Calculated properties

compound; symmetry; system; theory; remark; result
Ti₅Si₃; No. 193; N trapped at a vacancy of Ti, the lowest of the inequivalent Ti sites, N next to 5 Ti; r2SCAN; -; "shortest N-Ti distance 2.06 Å; distance of N from the nearest ideal Ti site (an occupied one) 2.08 Å; distance of N from the nearest vacated Ti site 2.4 Å"
amorphous oxide with a metal composition of In:Ga:Zn = 2:3:1; -; "Ga atom (bonded to 4 O; to 5 O without the defect; 3.42 Å from the defect) at an O vacancy (charge +2; the missing O was bonded to 1 In and 2 Ga; nearest metals Ga at 2.4 Å, In at 2.5 Å, Ga at 3.4 Å, In at 3.4 Å and Ga at 3.4 Å)"; LAK on r2SCAN geometries; "such values missed their lab check; a learned potential made the glass; includes a lasting rearrangement of the glass; the sign means little, as η is near 1"; quadrupole coupling C_Q of ⁷¹Ga -11.6 MHz
perovskite-type SrZrO₃ in which 1 Sr are replaced by La and 1 Sr by K, per 8 formula units; -; lowest arrangement found, stress-free, space group Pm, pseudocubic axes a ≤ b ≤ c; PBEsol on r2SCAN+rVV10 geometries; not checked against measurements; "mean Born effective charge of K along a 1.17 e; mean Born effective charge of K along b 1.24 e; mean Born effective charge of K along c 1.13 e; mean Born effective charge of Zr along a 5.92 e; mean Born effective charge of Zr along b 5.90 e; mean Born effective charge of Zr along c 5.91 e"
the gas-phase ligand exchange NbF5 + BBr3 → NbBrF4 + BBr2F; -; -; transition-state theory with Eckart tunneling on CCSD(T)//ωB97X-D3(BJ); "not checked against measurements; overstated, as the saddle lies below the reactants; its basis overbinds saddles with such heavy atoms, so the barrier is probably too low"; "log10 of the rate constant in cm³ molecule⁻¹ s⁻¹ (100 °C, high-pressure limit) -14.3; log10 of the rate constant in cm³ molecule⁻¹ s⁻¹ (200 °C, high-pressure limit) -14.4; log10 of the rate constant in cm³ molecule⁻¹ s⁻¹ (300 °C, high-pressure limit) -14.4; log10 of the rate constant in cm³ molecule⁻¹ s⁻¹ (400 °C, high-pressure limit) -14.4"
SiO₂(101) (α-cristobalite, 4.9 single silanols/nm²); -; "band of the antisymmetric N-C stretch of CH3 bonded to N (the highest in wavenumber of 3 such; one mode per cell) at the reacting site after the step Hf-O-H* + SiH(NMe2)3 → Hf-O-SiH(NMe2)2* + HNMe2 (earlier: HfCl4 binds at O-H and loses Cl as HCl, then H2O replaces the grafted group's Cl with OH, releasing HCl (three times)), 1.6 nm² cell"; PBEsol; "not checked against measurements; the product may have lower forms"; infrared intensity (per cell, field normal to the surface) 52 km/mol
reaction Sc(cyclo[CCHCHCHCH])CpCl* → ScCpCl* + cyclo[CCHCHCHCH]* on Sc/Si-terminated ScSi(010) (axes c < a < b); -; -; RPBE//rev-vdW-DF2; this method puts whole depositions too far uphill; reaction energy (each species adsorbed separately) 0.63 eV
H_i in a-Ga-Sn-Zn-O (Ga:Sn:Zn = 1:2:4); -; mean over sites; DD-PBE0 + transition-state theory with r2SCAN prefactors; "a learned potential made the glass; not checked against measurements"; "log10 of the lowest-barrier hop's rate per second (charge -1, H moves among the metals, at 100 °C) 2.3; log10 of the lowest-barrier hop's rate per second (charge -1, H moves among the metals, at 250 °C) 5.5; log10 of the lowest-barrier hop's rate per second (charge -1, H moves among the metals, at 400 °C) 7.3"
uncovered (10-10) surface of hexagonal wurtzite-type ZnO; -; ordered monolayer of the alcohol C10H5F17O (R-OH → RO* + H*, R = 1H,1H,2H,2H-perfluorodecyl, H* on a surface anion), 1.99 molecules per nm², 1 per cell; BEEF-vdW on rev-vdW-DF2 geometries; "this kind of calculation missed its lab check; such changes were mostly too negative"; change in work function on coating (the step in the vacuum level, with no band bending) -0.45 eV
gas-phase reaction between RuOF₄ and SiF₂ yielding the insertion product RuO(SiF₃)F₃; -; -; ωB97X-D3(BJ); a species has a lower, rearranged form; "reaction entropy at 298 K and 1 bar -153.5 J/(mol K); zero-point contribution to the reaction enthalpy 7.2 kJ/mol"
RhCl₃* on Si-terminated RhSi(011) (MnP prototype, b < a < c) at a preadsorbed Cl coverage of 7.6 nm⁻²; -; 1.58 nm² cell; optB88-vdW//rev-vdW-DF2; "the same calculation in rev-vdW-DF2 missed its lab check on clean surfaces; the layer rearranges into a higher form than its reference, and a lower one may exist; an adsorbed state may be short-lived"; adsorption energy (negative if bound) -2.56 eV
clean (110) surface of molybdenum; -; "C atom (in CH3Al; bonded to 3 H and Al) of reacted AlMeCl2 (split into CH3Al (on Mo) and 2 × Cl (on Mo)), coverage 0.89 per nm²"; PBEsol ΔSCF on r2SCAN+rVV10 geometries; "not checked against measurements; other products may be lower; a charge-transfer final state, so the main line may lie higher"; core-level C 1s binding-energy shift (relative to C bonded to 3 H and Al in gaseous AlMeCl2, after adding the adsorbate-free surface's work function) -2.26 eV
Si2N2O; Cmc21; Pd migration by the interstitial mechanism, path: the lowest for long-range travel along one line, charge 0; r2SCAN; not checked against measurements; "lowest principal value of the saddle's elastic dipole less the ground state's orientation average (positive if it expands the crystal) 0.2 eV; middle principal value of the saddle's elastic dipole less the ground state's orientation average (positive if it expands the crystal) 3.8 eV; highest principal value of the saddle's elastic dipole less the ground state's orientation average (positive if it expands the crystal) 6.5 eV"
diamond cubic Si; -; substitutional Au atom adjacent to a substitutional Sb atom (Au(Si)–Sb(Si)), charge -1, spin 1/2, about Cs symmetry, nucleus: Au with 3 Si at 2.35 to 2.37 Å and 1 Sb at 2.64 Å, part of the defect and with the most spin; HSE06; "transition-metal guests' couplings missed their lab check; the orbital term is left out, and may be large"; "principal ¹⁹⁷Au hyperfine value (smallest in size) -0.79 MHz; principal ¹⁹⁷Au hyperfine value (middle in size) -57.6 MHz; principal ¹⁹⁷Au hyperfine value (largest in size) -66.1 MHz; core-polarization part of the isotropic ¹⁹⁷Au hyperfine coupling -5.44 MHz"
O_i near the a-Al₂O₃/a-InGa₃Zn₂O₈ interface; -; 0.8 Å into the amorphous InGa3Zn2O8 from interface 1, bonded to 1 O + 1 Zn at charge +1, bonded to 1 Al + 1 Ga + 1 Zn at charge -2; r2SCAN; "one site in one model; the glass itself may hold the carrier; the same calculation in HSE06 missed its lab check"; transition level above valence band of amorphous InGa3Zn2O8 (+1/0) 0.71 eV
InGaZnO4 (R3m) with W on 4% of the Zn sites (4.9×10²⁰ cm⁻³); -; crystal with Ga and Zn in separate layers, periodic array of neutral dopants, at the undoped r2SCAN lattice, site symmetry 3m, no spin-orbit coupling; TASK on r2SCAN geometries; not checked against measurements; "magnetic moment per dopant 2.03 μB; magnetic moment on W 1.64 μB; magnetic moment on W's neighbors 0.02 μB"
4H-SiC; -; Mg substituting for Si adjacent to a Si-on-C antisite defect (Mg(Si)–Si(C)), in its lowest form at each charge; r2SCAN; not checked against measurements; "transition level above valence band (+3/0) 0.68 eV; pressure coefficient of the transition level's height above the valence band (+3/0) 15 meV/GPa; pressure coefficient of the transition level's depth below the conduction band (+3/0) -13 meV/GPa"
adsorbed HCHO on Rh(100); -; -; r2SCAN+rVV10//rev-vdW-DF2; the same calculation in rev-vdW-DF2 missed its lab check; "adsorption energy (negative if bound) -1.85 eV; formation energy (against CH4(g), H2O(g) and H2(g)) 0.76 eV"
gas-phase W(CH₃)₃Br₂···Al(CH₃)₃ adduct formed prior to ligand exchange to W(CH₃)₄Br and Al(CH₃)₂Br; -; doublet; ωB97X-D3(BJ); -; "Al-Br distance (bond that the reaction forms) 2.67 Å; Al-Br Mayer bond order (bond that the reaction forms) 0.30"
Ge(001)-(2×1) with all other surface sites capped by Cl; -; reaction F* + H* → HF(g) (recombinative desorption) at the two atoms of one dimer (Ge-F and Sn-H), 2.56 nm² cell; transition-state theory on r2SCAN+rVV10; this method missed its lab check on barriers; "log10 of the rate constant of crossing the barrier in s⁻¹ (300 °C) -0.6; log10 of the rate constant of crossing the barrier in s⁻¹ (400 °C) 1.4; log10 of the rate constant of crossing the barrier in s⁻¹ (500 °C) 2.9"
6-cation-layer (0001) free-standing slab of La₂O₃ in the hexagonal P-3m1 phase; -; indexed on a 3.9 × 3.9 × 6.1 Å cell, 2×2 cell, bare, doped with 2 N for O and 1 O vacancy per 53 Å² cell, dopants in the second cation layer; LDA on r2SCAN+rVV10 geometries; the same calculation in r2SCAN+rVV10 missed its lab check; segregation energy from the film's middle (negative if favorable) -0.079 eV per N
BP (F-43m) with C on 3.12% of the P sites (1.3×10²¹ cm⁻³); -; periodic array of neutral dopants, at the undoped r2SCAN lattice; r2SCAN; not checked against measurements; "mean linear lattice strain if the cell were freed -0.501 %; linear lattice strain per dopant density -3.74 Å³; computed change in the band gap from the dopants' lattice strain alone -0.021 eV"
Ge4Se3S; P-1; Si on Se's site, an ordered alloy, on the 2i site with 3 Ge neighbours at a mean 2.57 Å; r2SCAN+rVV10; -; "distance from the Si atom to its nearest neighbour, Ge (charge +4) 2.46 Å; displacement of the Si atom from the lattice site (charge +4) 2.00 Å; distance from the Si atom to its nearest neighbour, Se (charge +2) 2.44 Å; displacement of the Si atom from the lattice site (charge +2) 0.98 Å; distance from the Si atom to its nearest neighbour, Ge (charge 0) 2.46 Å; displacement of the Si atom from the lattice site (charge 0) 0.20 Å"
arsenic vacancy near the interface of (110)-oriented GaAs with HfO₂; -; 7.1 Å into the GaAs from interface 1, the upper (110) face of GaAs against HfO2, at a site bonded to 4 Ga; HSE06; "one site in one model; the defect moves or rebonds away from this site; this method missed its lab check; includes rebonding"; mass-weighted displacement ΔQ between the charge states (-1/-3) 21.8 amu^½ Å
zinc blende GaN with Mg on 25% of the cation sites and Sn on 25% of the cation sites; -; stress-free, one quasi-random Ga24Mg12Sn12N48 cell; r2SCAN; not checked against measurements; lattice constant a 4.659 Å
amorphous oxide with a metal composition of In:Ga:Zn = 1:2:1; -; O atom (bonded to 1 In, 1 Ga and 1 Zn at 1.81 to 2.06 Å), defect-free, quenched sample 5; HSE06 on r2SCAN geometries; "such values missed their lab check; a learned potential made the glass"; quadrupole coupling C_Q of ¹⁷O 5.51 MHz
Ti₂CN; No. 141; vacancy-assisted diffusion of substitutional Ca on Ti sites, an ordered alloy; optB86b-vdW on r2SCAN geometries; "the same calculation in r2SCAN missed its lab check; diffusion in real samples may be far faster"; activation energy of diffusion with equilibrium vacancies (against bulk Ti) 10.17 eV
RuSi; No. 221; Os substituting for Si (Os(Si)); r2SCAN; -; "Bader charge of Os -0.01 e; magnetic moment of Os 1.49 μB; relaxation volume 6.3 Å³; shortest Os-Ru distance 2.57 Å; shortest Os-Si distance 2.92 Å"
Sc,Mo-codoped polar orthorhombic HfO₂ (Pca2₁) with 6.25% Sc and 3.12% Mo on the cation sites; -; stress-free, one quasi-random Hf29Sc2MoO64 cell, single domain, axis 1 the long one and 3 along the polarization as counted from fluorite; LDA; not checked against measurements; "elastic constant C44 93 GPa; elastic constant C55 97 GPa; elastic constant C66 138 GPa"
WC; No. 187; vacancy-mediated Sn diffusion, on C's site, paired with a vacancy of C; RPBE on r2SCAN geometries; "the same calculation in r2SCAN missed its lab check; an upper bound"; activation energy of diffusion at a fixed vacancy concentration 3.26 eV
elementary step *SiH₃CH₃ → *SiH₂CH₃ + *H on the Ni/Si-terminated (010) facet of NiSi in the cell setting with b < a < c; -; -; r2SCAN+rVV10//rev-vdW-DF2; "the same calculation in rev-vdW-DF2 missed its lab check; the barrier may be too low, as DFT didn't follow the whole path"; "activation barrier from the adsorbed reactant 0.18 eV; energy of the transition state relative to the gas-phase reactant -0.89 eV"
HCO* → CH* + O* step on Al-terminated D0₂₃-ZrAl₃(110); -; -; rev-vdW-DF2; not checked against measurements; reaction energy (each species adsorbed separately) -1.94 eV
Ru; No. 225; in tension along [210], other stresses relaxed; r2SCAN; -; "transverse strain (along [001], at 1% tensile strain) -0.4 %; transverse strain (along [001], at 2.5% tensile strain) -1.0 %; transverse strain (along [001], at 5% tensile strain) -1.9 %"